Simulation summary

Compound & Symmetry & experiment & Method & Result \\
\hline
4H-tin(IV) sulfide & - & SnS2 (CdI2 type (C6), P-3m1): smallest direct gap = 2.88 eV (direct transition, optical absorption) & HSE06 & theoretical least direct gap 2.27 eV \\
AlITe & No. 58 & - & HSE06 & theoretical least direct gap 3.11 eV; theoretical band gap with spin-orbit coupling 2.93 eV; density 3.62 g/cm³; energy above competing phases -19 meV/atom \\
wadsleyite (Mg2SiO4) & Imma & Mg2SiO4 (forsterite, Pnma): optical gap = 7.5 eV (single crystal, onset of absorption, possibly excitonic, band gap may be higher, optical transmission) & HSE06 & theoretical least direct gap 6.64 eV \\
Sr2GaTaO6 & I4/m & - & HSE06 & theoretical least direct gap 5.70 eV; theoretical band gap with spin-orbit coupling 5.60 eV \\